Computed values

sodium chromite (NaCrO2) (#12), ε_biax = -4.5% in the (001) plane
functional: MACE-MPA-0 (machine-learned potential)
remark: doubtful
energy relative to the unstrained cell: 48.58 meV/atom
mean in-plane stress, positive in tension: -17.50 GPa

ScFe4AlN2 (#187)
functional: MACE-MPA-0 (machine-learned potential)
remark: not the ground state
formation energy: -0.03 eV/atom

Ga3AlN4 (P3m1), +0.8% uniaxial strain along [0001]
functional: GFN1-xTB (tight binding)
volume: 12.9 Å³/atom

GaAl2P3 (P3m1)
functional: HSE06@PBE
theoretical band gap: 2.26 eV